Calculated properties

formula & space group & case & theory & V/N [Å^3/atom] \\
\hline
MgCN2 & R-3m & -2% biaxial strain in the (0001) plane & r2SCAN meta-GGA & 10 \\